Calculated properties

Calculations on CdNaRbSe₂ (space group Cccm, #66) with SevenNet-0 (machine-learned potential) yield a volume of 31.7 A^3/atom.
With rVV10, we obtain for an isolated sheet of O₄TaW (space group Cm, #8) (1 layer) a heat of formation of -2.16 eV atom⁻¹.
Calculations on a neutral Ni-on-Ga antisite in Fe3Ni4Ga (space group I4/mmm) (32-atom cell, from the pure elements) with N12 (remark: doubtful: it includes the strain energy of another functional's geometry) yield an E_form of 1.05 eV.
With PET-OMAD-S (machine-learned potential), we obtain for MoNbW₄ (space group C2/m, #12) a heat of formation of -0.04 eV atom⁻¹.
Calculations on a neutral silicon monovacancy (V_Si) (next to 3 Ni and 6 Ta) in NiSiTa (space group P6̄2m, #189) (27-atom cell) with r2SCAN+rVV10 yield an electronic DOS in a window of about ±0.4 eV centered on the Fermi energy of 0.648 states/eV per atom.
With LDA, we obtain for Bi₄SSeTe₄ (space group Cm, #8) a volume of 30.4 A^3/atom.
Calculations on Al₃CuY₂(112̄0) (space group P3m1, #156) (6.6 Å film) with BEEF-vdW yield a calculated band gap of 0.00 eV.
Calculations on the (001) surface of NaFeGe2O6 (space group C2/c) (10.5 Å film) with HSE06 (remark: not the ground state) yield an electron affinity (EA) of 5.64 eV.
Calculations on a neutral strontium antisite on the lead site (Sr_Pb) in Pb₆SrY (space group Fm3̄m, #225) (32-atom cell) with r²SCAN yield an average outward displacement of the defect's nearest neighbors of 0.070 Å and a maximum host-atom displacement of 0.309 Å.
With PBEsol, we obtain for GaB3N4 (space group P-43m) an estimated Vickers hardness (empirical correlation) of 35.95 GPa, a speed of sound (longitudinal, polycrystalline) of 11.73 km s⁻¹, a polycrystalline shear wave velocity of 7.192 km s⁻¹ and a θD from elastic constants of 1228 K.
With HSE06, we obtain for As₅Fr₄Sb (space group Cm, #8) a Sb–neighbour distance averaged over the 2 closest atoms of 2.582 Å and an As–neighbour distance averaged over the 2 closest atoms of 2.419 Å.
Calculations on GaPSr(001) (space group Pnma, #62) (8.7 Å film) with r2SCAN+rVV10 (remark: doubtful) yield a WF of 3.65 eV.
Calculations on Hf₃La₂O₉ (space group I23, #197) with PBEsol yield a heat of formation of -3.40 eV atom⁻¹.
With vdW-DF, we obtain for Co₂GaIr(110) (space group F4̄3m, #216) (8.2 Å film) a WF of 4.73 eV.
With MS1, we obtain for the (11-20) surface of MgMoN2 (space group P63/mmc) (5.8 Å film) (remark: doubtful: it includes the strain energy of another functional's geometry) a surface formation energy of 3.21 J m-2.
Calculations on Y4PoTe3 (space group Pm-3m) with HSE06 yield a calculated band gap of 0.00 eV.